First-principles data

ThUO2N2 (#166)
functional: r2SCAN
energy of formation: -2.76 eV/atom

CsBaUZrO6 (#113)
functional: r2SCAN
energy of formation: -3.30 eV/atom

Rb2SF6 (Pc)
functional: r2SCAN
energy of formation: -2.27 eV/atom

OsC3O3I2 (#12)
functional: r2SCAN+D3
energy of formation: -0.66 eV/atom